Simulation summary

crystal & symmetry & case & functional & remark & result \\
\hline
the aqueous oxidation of the Si-Si bond of SiH(OH)2-SiH3 (a cluster model of silicon) by H2O2 with HF & - & 3 further explicit waters, etchant at 1 mol/L, its parts already together, multistep oxidation & DLPNO-CCSD(T)/CBS//B3LYP-D4 plus ωB97M-V/SMD solvation & this method missed its lab check & relative Gibbs energy of the pre-reactive complex (25 °C, separated reactants as zero) 17.5 kJ/mol; free energy ΔG of the reaction intermediate referenced to infinitely separated reactants (adduct, 25 °C) 72.1 kJ/mol; G_rel of TS2 (Si–O formation, Si–Si and O–O scission, 2 × H transfer, 25 °C, zero at isolated reactants) 88.8 kJ/mol; Gibbs free energy of the product complex relative to the separated reactants at 25 °C -545.3 kJ/mol \\
one H substituting for O in amorphous SnO2 & - & +1 charge state, H–Sn bond lengths 1.73 Å and 2.27 Å, shortest H···O distance 2.47 Å & r²SCAN & a learned potential made the glass; this method's wavenumbers just missed their lab check & top harmonic frequency among the H vibrations 1798 cm-1; net Bader charge of H -0.36 e \\
amorphous Ga-Zn-O with Ga:Zn = 5:1 & - & O atom (bonded to 3 Ga; 3.29 Å from the defect) at interstitial H (charge +1; as a hydroxyl; nearest metals Ga at 2.3 Å, Ga at 2.4 Å, Ga at 2.5 Å, Ga at 2.6 Å and Ga at 3.4 Å) & r²SCAN & such values missed their lab check; a learned potential made the glass; includes a lasting rearrangement of the glass & oxygen-17 quadrupolar coupling C_Q 6.68 MHz; EFG asymmetry parameter η 0.06 \\
SiHI2 + OH abstraction channel of the gas-phase O + SiH2I2 reaction & - & - & PW6B95-D3(BJ)//ωB97X-D3(BJ) & - & enthalpy of reaction at 298 K -71.9 kJ/mol \\
zirconium disilicide & #63 & freestanding 0.99-nm-thick (010)-oriented thin film, atomic layers: 6, termination: Si on Zr (both faces), unrelaxed first interlayer spacing: 2.14 Å, temperature: 300 K, current direction: [001] & PBEsol on rescaled r2SCAN geometries & not checked against measurements & ballistic conductance per unit width 10.4 G₀/nm; specific ballistic conductance Gb/A 0.823 ×10¹⁵ S/m²; (G_bal/A)/(G_bal/A)_bulk 2.18; (σ/τ)/(σ/τ)_bulk at equal constant τ 1.44 \\
amorphous Ga-Zn-O with Ga:Zn = 1:2 & - & Zn atom (bonded to 4 O; to 5 O without the defect; 3.94 Å from the defect) at interstitial H (charge +1; as a hydroxyl; nearest metals Ga at 2.4 Å, Zn at 2.5 Å, Zn at 2.5 Å, Zn at 2.7 Å and Zn at 2.7 Å) & LAK on r2SCAN geometries & such values missed their lab check; a learned potential made the glass; includes a lasting rearrangement of the glass & ⁶⁷Zn quadrupolar coupling constant C_Q -15.7 MHz \\
niobium metal & #229 & migration of the Li interstitial & RPBE on r2SCAN geometries & not checked against measurements & dissolution energy of Li at the rate-limiting saddle point (reference: bulk lithium) 3.41 eV \\
amorphous InGaZnO_x (In/Ga/Zn molar ratio 2/1/1) & - & Zn atom (bonded to 4 O; 2.26 Å from the defect) at interstitial H (charge -1; as a hydroxyl; nearest metals Ga at 2.2 Å, Zn at 2.3 Å, In at 2.4 Å, In at 3.0 Å and In at 3.0 Å) & r²SCAN & not checked against measurements; a learned potential made the glass; it may ionize in a larger cell; metals trap two of the electrons, and in HSE06 such forms are almost never as stable as charge +1; without the cell's charged background, about 0.2 eV higher per unit of positive charge; with the core hole its sign may differ & ΔEB(Zn 1s, initial state) with respect to the pristine-film Zn average 0.04 eV; initial-state Zn 1s core-level binding energy shift relative to the same atom in the defect-free structure 0.33 eV \\
amorphous HfO2 with 6.7 OH per nm² & - & recoil ejection of Hf(OH) from the surface, kick along the outward normal to the group Hf(OH) as a whole, which has 6 Hf-O bonds to the surface and whose Hf lies 2.22 Å below the highest atom, 1.19 nm² cell at 0 K, one trajectory after a recoil of 14.71 eV, the departing fragment being the kicked atoms with any ligands that hung on them, less any that have broken away & r2SCAN molecular dynamics & may be off, as the trajectory didn't conserve energy well; a learned potential made the glass & magnetic moment within the departing fragment's atomic spheres at 14.8 fs 0.00 Bohr magnetons; magnetic moment within the departing fragment's atomic spheres at 28.3 fs 0.00 Bohr magnetons; magnetic moment within the departing fragment's atomic spheres at 46.3 fs 0.00 Bohr magnetons; magnetic moment within the departing fragment's atomic spheres at 64.3 fs 0.00 Bohr magnetons; magnetic moment within the departing fragment's atomic spheres at 85.3 fs 0.00 Bohr magnetons; magnetic moment within the departing fragment's atomic spheres at 112.3 fs 0.00 Bohr magnetons \\
the reaction Ru(hfac)2(CO)2(g) + 6 NH3(g) → Ru(s) + 6 HCN(g) + 6 CO(g) + H2(g) + 12 HF(g) & - & hfac: hexafluoroacetylacetonate & rev-vdW-DF2 & this method missed its lab check, putting depositions too far uphill & electronic energy change of the reaction, ΔE 12.69 eV; thermodynamic driving force as ΔG of reaction at 200 °C, each gas at 1 bar -2.40 eV; thermodynamic driving force as ΔG of reaction at 300 °C, each gas at 1 bar -5.20 eV; thermodynamic driving force as ΔG of reaction at 400 °C, each gas at 1 bar -8.00 eV \\
NiF2(110) & - & reaction Ni* + 2 F* + Zn(C2H5)2(g) → Ni vacancy + NiF(C2H5)(g) + ZnF(C2H5)(g) at a top Ni atom (originally bonded to 5 F), 1.20 nm² cell & RPBE//r2SCAN+rVV10 & r2SCAN+rVV10 missed its lab check on which materials etch; another spin state is close in energy & net reaction energy per atom removed 2.30 eV \\
pristine β-Ga2O3(010) & - & reaction Ga* + 3 HCl(g) + en(g) → Ga vacancy holding 3 H + GaCl3(en)(g) (en = ethylenediamine) at a top Ga atom (originally bonded to 3 O), 1.37 nm^2 surface supercell & HSE06-D3(BJ)//r2SCAN+rVV10 & not checked against measurements; the surface is metastable, as it has a lower form & net reaction energy per atom removed -5.61 eV \\